Calculated properties

| Formula | Case | Method | Remark | Mean defect-induced phonon scattering rate at 2 THz [ns⁻¹] | Mean defect-induced phonon scattering rate at 3 THz [ns⁻¹] | Mean defect-induced phonon scattering rate at 4 THz [ns⁻¹] | Mean defect-induced phonon scattering rate at 6 THz [ns⁻¹] | Mean defect-induced phonon scattering rate at 8 THz [ns⁻¹] | Mean defect-induced phonon scattering rate at 12 THz [ns⁻¹] |
|---|---|---|---|---|---|---|---|---|---|
| zinc-blende silicon carbide | Fe_Si defect, charge -1, 5 unpaired electrons, no free-carrier scattering, 1e20 defects/cm³ | HSE06 (partly with r²SCAN force constants) + T-matrix and Boltzmann transport | the same calculation in r2SCAN missed its lab check on dopants that give free carriers; the defect's scattering is probably a little low; leaves out scattering by the defect's spin or reorientation | 0.16 | 1.0 | 5.5 | 200 | 110 | 72 |